Within GAM, LiIn₂BiS₂ in No. 119 is found to have an enthalpy of formation of -0.39 eV/atom.
Measurements on unstrained Ca2LaTaO6 (P21/c) find a static permittivity of 23 (ceramic, at microwave frequency). Within r²SCAN, Ca₂LaTaO₆ in No. 148 ((0001) biaxial strain, ε∥ = +1.6%, ε⊥ = 0) is found to have a static dielectric constant ε0 of 31.3.
Within HISS, gamma-TiCu is found to have a DOS within ~0.2 eV of EF of 0.421 states/eV per atom and a mean carrier speed at the Fermi energy of 4.897 10⁵ m/s.
Within HSE, Fr₂RbBiH₃F₃ in No. 42 is found to have an enthalpy of formation of -1.29 eV/atom.
Within r²SCAN, Y₆SbO₁₂ in No. 148 is found to have an enthalpy of formation of -3.39 eV/atom.
Within SG4, PdAg₇ in No. 225 is found to have a DOS within ~0.2 eV of EF of 0.244 states/eV per atom.
Y₂Tl₂SSe₃ in No. 156 was studied in ωB97X, where its calculated Eg (direct) equals 7.104 eV.
Within r²SCAN, LaYMo₂N₆ in No. 6 (-1.2% axial strain in the [001] direction) is found to have a calculated Eg (direct) of 1.583 eV.